| Crystal | System | Functional | Remark | Result |
|---|---|---|---|---|
| bare (110) face of InP | reaction Zn(C2H5)2(g) → ZnC2H5* + C2H5* (dissociative adsorption; ZnC2H5 goes to the P atom and C2H5 to the In atom) at two bonded surface atoms (bare In and bare P), 1.47 nm² surface cell | HSE06-D3(BJ)//r2SCAN+rVV10 | r2SCAN+rVV10 missed its lab check on barriers; a lower path may exist | E_act (adsorbed reactants → TS) 0.31 eV; energy of the transition state with respect to the infinitely separated reactants -0.85 eV; backward energy barrier 0.82 eV; overall barrier height, max(E_j − E_i) over all states i and later states j 0.31 eV |
| HfF4 (100) surface | ligand transfer F* + CCl4 → Cl* + CFCl3, which hands Cl to a top Hf atom (originally bonded to 6 F), surface unit cell of 1.52 nm² | r2SCAN+rVV10 | this method missed its lab check on barriers | E(TS) − E(adsorbed state) 0.30 eV; E_TS relative to the separated reactants -0.18 eV; reverse activation energy from an intermediate 0.29 eV |
| amorphous SiO2 surface with 4.1 OH groups per square nanometer | reaction O-Si(NCO)3* + H2O → O-Si(NCO)2(OH)* + HNCO (co-reactant's ligand exchange; following O-H* + Si(NCO)4 → O-Si(NCO)3* + HNCO; the grafted Si is bonded to one O of the surface), 1.45 nm² surface cell | RPBE//r2SCAN+rVV10 | r2SCAN+rVV10 missed its lab check on barriers; a higher saddle may lie on the way; one patch of a glass that a learned potential made | E_act (adsorbed reactants → TS) 1.06 eV; energy of the transition state with respect to the infinitely separated reactants 0.91 eV; E(TS) − E(adsorbed products) 1.56 eV |
| InAs(110) clean surface | reaction GeH4(g) → GeH3* + H* (dissociative adsorption; GeH3 goes to the In atom and H to the As atom) at two bonded surface atoms (bare In and bare As), surface cell area 1.57 nm² | rev-vdW-DF2//r2SCAN+rVV10 | r2SCAN+rVV10 missed its lab check on barriers | barrier height referenced to the adsorbed state 1.21 eV; TS energy vs. separated reactants 0.94 eV; activation energy for the back reaction 1.00 eV; energetic span δE, max(E_j − E_i) with state j after state i 1.21 eV |
| Cl-terminated Si0.5Ge0.5(100)-(2×1) with one Cl per dimer atom | etch step (*Si)SiCl3 → *SiCl + SiCl2(g) (SiCl2 leaving; once the site has reacted with 2 HCl), Si centre, initial d(Si–Cl) = 2.04, 2.04, 2.04 Å, d(Si–Si) = 2.38 Å, breaking the bonds initially 2.04 and 2.38 Å long, 1.22 nm² cell | rev-vdW-DF2//r2SCAN+rVV10 | r2SCAN+rVV10 missed its lab check on barriers; includes the strain of a crowded layer; one random arrangement of the alloy | kinetic barrier 1.39 eV |
| hydroxylated α-Al2O3(0001), with 15.3 bridging OH per nm² | reaction O-H* + Al(OMe)3 → O-Al(OMe)2* + MeOH (first ligand exchange), 1.37 nm² surface cell | HSE06-D3(BJ)//r2SCAN+rVV10 | r2SCAN+rVV10 missed its lab check on barriers | E_act (adsorbed reactants → TS) 0.37 eV; energy of the transition state with respect to the infinitely separated reactants -2.38 eV; E(TS) − E(adsorbed products) 0.29 eV |
| otherwise bare Ge(001)-(2×1) | reaction SbH* → Sb* + H* (decomposition of an adsorbed fragment; the group's H moves to a surface Ge atom that is three or more bonds from its site) bridging neighbouring atoms of two dimers in one row (Ge and Ge), surface cell area 2.56 nm² | r2SCAN+rVV10 | this method missed its lab check on barriers | forward reaction barrier, E_a,fwd 1.25 eV; activation energy for the back reaction 1.65 eV |
| Br-terminated Si(100)-(2×1) (one Br per dimer atom) | etch step (*Si)2(*SiBr)SiBr + NH3(g) → (*Si)2(*SiBr)Si(NH2) + HBr(g) (NH3 replacing Br), 1.18 nm² supercell | HSE06-D3(BJ)//r2SCAN+rVV10 with a ωB97M-V cluster correction | r2SCAN+rVV10 missed its lab check on barriers | E_act (adsorbed reactants → TS) 0.65 eV; E_TS (relative to separated reactants) 0.49 eV; reverse activation energy from an intermediate 0.26 eV; largest forward energy span between any two states of the reaction profile, including desorption 0.65 eV |
| H-terminated diamond(100)-(2×1), one H per dimer atom | etch step (*C)2(*CH)CH + H2O(g) → (*C)(*CH)CH(OH) + *CH (H2O breaking the C-C back bond), 1.01 nm² supercell | HSE06-D3(BJ)//r2SCAN+rVV10 | r2SCAN+rVV10 missed its lab check on barriers | E_act (adsorbed reactants → TS) 5.44 eV; E_TS (relative to separated reactants) 5.33 eV; energy barrier for the reverse reaction 1.75 eV; overall barrier height (largest energy of any state relative to any preceding state) 5.44 eV |
| otherwise clean GaAs(110) | reaction CH3* → CH2* + H* (decomposition of an adsorbed fragment; the group's H moves to a surface Ga atom that is two bonds from its site, and its C atom bonds to a surface As atom that is bonded to its site) at two bonded surface atoms (Ga-CH3 and As-H), 1.35 nm² cell | rev-vdW-DF2//r2SCAN+rVV10 | r2SCAN+rVV10 missed its lab check on barriers | forward reaction barrier, E_a,fwd 3.06 eV; activation energy for the back reaction 1.75 eV |
| a-SrTiO3 | reaction Ti-O + NH3 → Ti-NH2 + H-O of one molecule with one Ti-O bond, at one 1.92 Å bond picked as typical, with the attacked Ti bonded to 5 O, and the leaving O to 3 Ti and 2 Sr at angles of 84°, 92°, 102° and 114° to the bond | PBE0-D3(BJ) on r2SCAN+rVV10 geometries | barely checked against measurements; a learned potential made the glass; other bonds change too; probably about 0.2 eV too low, to judge by coupled cluster on molecules; the search is unsure in glasses with a metal; includes the molecule's move from another atom, where it may react more easily; the attacked bond doesn't fully break | E_act with respect to the molecule's most favorable state next to the bond 1.13 eV |
| 2×1-reconstructed Ge(001), otherwise H-terminated | reaction AsH3(g) → AsH2* + H* (dissociative adsorption; AsH2 goes to the Ge atom and H to the Sn atom) at the two atoms of one dimer (bare Ge and bare Sn), surface cell area 2.56 nm² | RPBE//r2SCAN+rVV10 | r2SCAN+rVV10 missed its lab check on barriers; a lower path may exist | barrier height referenced to the adsorbed state 0.81 eV; TS energy vs. separated reactants 0.59 eV; activation energy for the back reaction 1.38 eV |
| a-ZnSnO3 | reaction Zn-O + H2O → Zn-OH + H-O of one molecule with one Zn-O bond, at the bond with the lowest TS energy found | r2SCAN+rVV10 | barely checked against measurements; a learned potential made the glass; probably about 0.2 eV too low, to judge by coupled cluster on molecules; the search is unsure in glasses with a metal | E_act with respect to the molecule's most favorable state next to the bond 0.46 eV |
| a-SnO2 | reaction Sn-O + H2O → Sn-OH + H-O of one molecule with one Sn-O bond, one representative bond, d(Sn–O) = 2.22 Å, forming ∠Sn–O–Sn = 113° and 139°, attacked Sn bound to 7 O, leaving O to 3 Sn | rev-vdW-DF2 on r2SCAN+rVV10 geometries | barely checked against measurements; a learned potential made the glass; other bonds change too; probably about 0.2 eV too low, to judge by coupled cluster on molecules; the search is unsure in glasses with a metal; the attacked bond doesn't fully break | E_act with respect to the molecule's most favorable state next to the bond 1.31 eV |
| pristine Ir(111) surface | reaction RuO4 → RuO3* + O* (dissociative adsorption), surface cell area 1.02 nm² | rev-vdW-DF2//r2SCAN+rVV10 | r2SCAN+rVV10 missed its lab check on barriers; a barrierless path may exist; a lower path may exist | barrier height referenced to the adsorbed state 0.39 eV; TS energy vs. separated reactants -2.41 eV; activation energy for the back reaction 0.36 eV |
| (0001) face of β-Si3N4 bearing 6.0 NH2 and 6.0 NH per 100 Å² | reaction N-H* + In(acac)3 → N-In(acac)2* + Hacac (first ligand exchange), 1.50 nm² surface cell | r2SCAN+rVV10 | this method missed its lab check on barriers; a higher saddle may lie on the way; no saddle was found | E_act (adsorbed reactants → TS) 1.85 eV; maximum rise in energy from any state to a later one on the full reaction and desorption profile 1.85 eV |
| hydroxylated β-Ga2O3(010) with a terminal-OH coverage of 5.8 per nm² and a bridging-OH coverage of 5.8 per nm² | reaction OH* + EtOH → OEt* + H2O (surface group's replacement), surface cell area 1.37 nm² | rev-vdW-DF2//r2SCAN+rVV10 | not checked against measurements; the barrier may be largely the molecule's release from another site | barrier height referenced to the adsorbed state 0.65 eV; TS energy vs. separated reactants -0.23 eV; reverse activation barrier measured from the adsorbed final state 0.39 eV; maximum uphill energy along the full pathway through desorption, from any state to any later one 0.81 eV |
| a-WO3 | reaction W-O + H2S → W-SH + H-O of one molecule with one W-O bond, at one 1.7 Å bond picked for a low product, with the attacked W bonded to 4 O, and the leaving O to 1 W | rev-vdW-DF2 on r2SCAN+rVV10 geometries | barely checked against measurements; a learned potential made the glass; other bonds change too; its cells are open ones, with large voids; probably about 0.2 eV too low, to judge by coupled cluster on molecules; the search is unsure in glasses with a metal; the attacked bond doesn't fully break | E_act with respect to the molecule's most favorable state next to the bond 0.70 eV |
| otherwise clean InSb(110) | reaction CH3* + H* → CH4(g) (recombinative desorption) at two top atoms that face each other across a trough (In-CH3 and Sb-H), 1.80 nm² cell | ωB97M-V//r2SCAN+rVV10 | r2SCAN+rVV10 missed its lab check on barriers | forward reaction barrier, E_a,fwd 1.22 eV; reverse activation barrier measured from the adsorbed final state 2.45 eV |
| amorphous GeSe | reaction Ge-Ge + CH3OH → Ge-OCH3 + H-Ge of one molecule with one Ge-Ge bond, at one 2.72 Å bond picked as typical, with the attacked Ge bonded to 2 Se and 1 Ge, and the leaving Ge to 2 Se and 2 Ge at angles of 114°, 115° and 127° to the bond | r2SCAN+rVV10 | barely checked against measurements; a learned potential made the glass; probably about 0.2 eV too low, to judge by coupled cluster on molecules | E_act with respect to the molecule's most favorable state next to the bond 1.33 eV |
| bare (001) surface of monoclinic HfO2 | etch step PF3(g) → F (on 2 Hf) + PF2 (on 1 Hf and 1 O), with the surface's Hf-O parted (PF3 breaking its P-F bond), surface unit cell of 1.06 nm² | rev-vdW-DF2//r2SCAN+rVV10 | not checked against measurements; the surface is metastable, as it has a lower form | E(TS) − E(adsorbed state) 0.07 eV; E_TS relative to the separated reactants -0.59 eV; energy barrier for the back reaction 2.19 eV; highest overall barrier between any state and a later state on the energy profile 0.07 eV |
| H-covered 4H-SiC(11-20) | reaction AlCH3(g) + H* → AlH(CH3)* (insertion in a surface bond) at a surface Si atom, 1.07 nm² cell | HSE06-D3(BJ)//r2SCAN+rVV10 | not checked against measurements | E_act (adsorbed reactants → TS) 1.13 eV; energy of the transition state with respect to the infinitely separated reactants 0.49 eV; backward energy barrier 1.83 eV; overall barrier height, max(E_j − E_i) over all states i and later states j 1.13 eV |
| porous low-k organosilicate glass (SiCOH) with two methyl groups per three Si atoms (simulated as Si27C18O45H54) | reaction Si-O + H2S → Si-SH + H-O of one molecule with one Si-O bond, at the bond with the lowest TS energy found | r2SCAN+rVV10 | barely checked against measurements; the glass is a bond-switching model; probably about 0.2 eV too low, to judge by coupled cluster on molecules | E_act with respect to the molecule's most favorable state next to the bond 1.81 eV |
| pristine Cu(111) surface | reaction N2H4 → NHNH2* + H* (dissociative adsorption), surface cell area 0.88 nm² | RPBE//r2SCAN+rVV10 | r2SCAN+rVV10 missed its lab check on barriers | barrier height referenced to the adsorbed state 1.33 eV; TS energy vs. separated reactants 1.37 eV; activation energy for the back reaction 1.00 eV; energetic span δE, max(E_j − E_i) with state j after state i 1.37 eV |